r2SCAN meta-GGA gives an O atom (bonded to 2 In and 1 Zn; to 2 In and 2 Zn without the defect; 3.44 Å from the defect) at interstitial H (charge -1; as H on metal; nearest metals Ga at 1.6 Å, Zn at 1.8 Å, Zn at 2.9 Å, Zn at 3.2 Å and Zn at 3.3 Å) in amorphous InGaZnO4 (remark: not checked against measurements; a learned potential made the glass; the structure isn't a minimum in HSE06; usually not the lowest form at this charge; without the cell's charged background, about 0.2 eV higher per unit of positive charge; with the core hole its sign may differ) an initial-state chemical shift of the O 1s binding energy from its mean in the defect-free film of -0.78 eV and an initial-state oxygen 1s core-electron binding energy minus that of the same atom without the defect of -0.27 eV.